First-principles data

Be,O-codoped wurtzite Al0.67Sc0.33N with 8.33% of the cation sites occupied by Be and 8.33% of the anion sites by O, stress-free, one quasi-random Al28Sc16Be4N44O4 cell, lowest unconstrained path found for polarization reversal in 48 formula units by HSE06 on r²SCAN+rVV10 geometries => computed band gap (at the transition state) 4.03 eV
Ti-doped wurtzite Zn0.67Mg0.33O with Ti on 2.08% of cation sites and charge-compensating vacancies on 2.08% of cation sites, stress-free, one quasi-random Zn30Mg16TiO48 cell by DFT (LDA) (remark: the same calculation in HSE06 missed its lab check) => computed band gap (counting any defect levels) 1.34 eV
wurtzite Ga0.75Sc0.25N with Al on 50% of the cation sites, stress-free, one quasi-random Al24Sc12Ga12N48 cell by DFT-HSE06 (remark: this method missed its lab check) => computed band gap (counting any defect levels) 4.59 eV
polar orthorhombic (Pca21) Hf0.5Zr0.5O2 with Be on 3.12% of the cation sites and compensating vacancies on 1.56% of the O sites, stress-free, one quasi-random Zr16Hf15BeO63 cell by DFT-PBEsol (remark: not checked against measurements) => computed band gap (counting any defect levels) 3.84 eV
HfO2:In (6.25 cat%) in the monoclinic P21/c phase with compensating V_O on 1.56% of sites, clamped to the polar phase's (001) plane at -2% biaxial strain, in its own lowest orientation, one quasi-random Hf30In2O63 cell by DFT (LDA) (remark: not checked against measurements) => computed band gap (counting any defect levels) 3.35 eV
gadolinium- and silicon-doped Pca2_1 HfO2 with the two dopants on 6.25% and 3.12% of the cation sites respectively and 1.56% of the O sites vacant for charge compensation, stress-free, one quasi-random Hf29Gd2SiO63 cell by DFT-HSE06 (remark: not checked against measurements; 4f levels left out) => computed band gap (counting any defect levels) 5.67 eV
lutetium-doped wurtzite AlN (16.7% of cation sites), (0001) film at +3% biaxial strain, one quasi-random Al40Lu8N48 cell by HSE06 on r²SCAN+rVV10 geometries (remark: this method missed its lab check) => computed band gap (counting any defect levels) 4.37 eV
gallium-doped wurtzite Al0.75Sc0.25N (8.33% of cation sites), stress-free, one quasi-random Al32Sc12Ga4N48 cell by DFT-HSE06 (remark: this method missed its lab check) => computed band gap (counting any defect levels) 4.84 eV
perovskite SrTiO3:La,Al (1 La_Sr + 1 Al_Ti per 4 f.u.), lowest arrangement found, (001) film at -1% biaxial strain, space group P2 by DFT-PBEsol (remark: not checked against measurements; for one orientation of the dopants) => computed band gap 2.05 eV
rock-salt MgO, stress-free, space group Fm-3m by HSE06 on r²SCAN+rVV10 geometries (remark: not checked against measurements) => computed band gap 6.66 eV
gadolinium-doped wurtzite GaN (16.7% of cation sites), (0001) film at -1% biaxial strain, one quasi-random Ga40Gd8N48 cell by DFT-PBEsol (remark: the same calculation in HSE06 missed its lab check; 4f levels left out) => computed band gap (counting any defect levels) 1.79 eV
an antiparallel bilayer of ZrSe2 on GaSe in AbbA BaC stacking, sites lettered from the bottom, anions in capitals, strained to a common lattice by HSE06 on r²SCAN+rVV10 geometries (remark: not checked against measurements) => computed band gap 1.10 eV
antipolar Pbca phase of HfO2 with uncompensated oxygen vacancies at 1.56% of the oxygen sites, clamped to the polar phase's (111) plane at 0% biaxial strain, in its own lowest orientation, Hf32O63 cell by HSE06 on r²SCAN+rVV10 geometries (remark: not checked against measurements) => computed band gap (counting any defect levels) 2.76 eV
Hf0.5Zr0.5O2:Ti (Pca2₁, Ti on 6.25% of cation sites), clamped to the polar phase's (111) plane at -1% biaxial strain, in its own lowest orientation, one quasi-random Hf15Zr15Ti2O64 cell by r²SCAN+rVV10 (remark: not checked against measurements) => computed band gap (counting any defect levels) 3.43 eV
polar orthorhombic (Pca21) Hf0.5Zr0.5O2 with Sc on 6.25% of the cation sites and compensating vacancies on 1.56% of the O sites, (111) film at -2% biaxial strain, one quasi-random Hf15Zr15Sc2O63 cell, uniform polarization reversal through the tetragonal structure by HSE06 on r²SCAN+rVV10 geometries => computed band gap (at the transition state) 5.50 eV
tetragonal (P42/nmc) HfO2 with Fe on 18.8% of the cation sites and compensating vacancies on 4.69% of the O sites, stress-free, one quasi-random Hf26Fe6O61 cell by HSE06 on r²SCAN+rVV10 geometries (remark: not checked against measurements; the tetragonal cell is distorted, and is tetragonal only on average) => computed band gap (counting any defect levels) 3.53 eV